Computed values

Mg2Ir2Ga3 (C2/m) | TPSS (remark: doubtful: it includes the strain energy of another functional's geometry) | formation energy: -0.45 eV/atom
Pd5AuIn4 (Immm, no. 71) | DFT (PBEsol) | formation energy: -0.37 eV/atom